Simulation summary

| crystal | symmetry | system | method | electron work function [eV] |
|---|---|---|---|---|
| Ni3AgAl4(110) slab | P4/mmm | 4.1 Å film | GGA-PBEsol | 4.73 |